First-principles data

HSE12s run on Fe5Co (P-3m1), (11-20) surface, 5.9 Å film finished: work function = 4.72 eV
HSEsol run on (010) monoclinic Ba₃CuIn surface (C2/m), 8.6 Å thick film finished: work function = 2.18 eV
HISS run on (100) tetragonal Pb₃SeSn₂Te₄ surface (I4/mmm), 6.7 Å thick film (remark: doubtful) finished: work function = 4.35 eV
HSE03 run on LaIrZn, (11-20) film, about 11 Å thick (remark: doubtful: this k-mesh is coarse for a metal) finished: work function = 3.32 eV
DFT-PBEsol run on Ti2CoPd (P4/mmm), (110) surface, 9.9 Å film finished: work function = 4.08 eV
DFT-PBEsol run on (110) monoclinic Pt₂TiZn₂ surface (C2/m), 9.8 Å thick film finished: work function = 4.94 eV
DFT-r2SCAN run on (100) monoclinic AgInTi surface (C2/m), 14.3 Å thick film finished: work function = 4.09 eV
DFT-r2SCAN run on (100) orthorhombic In₂Ti surface (Cmmm), 8.5 Å thick film finished: work function = 4.33 eV
HISS run on Ti2Te (I4/mmm), (100) surface, 8.7 Å film finished: work function = 3.71 eV
DFT-r2SCAN run on (100) tetragonal BaMg₂Si₂ surface (I4/mmm), 9.2 Å thick film finished: work function = 3.03 eV
r2SCAN+SOC run on (001) filled β-Mn-type Mo₃NPd₂ surface, 6.8 Å thick film finished: work function = 4.35 eV
DFT-r2SCAN run on Co3AgCu2 (P3m1), (11-20) surface, 5.1 Å film finished: work function = 4.33 eV